MACE-MPA-0 (machine-learned potential) gives Cu2Co4Nb3Ta3 (I4/mmm, #139) a bulk modulus K of 175 GPa.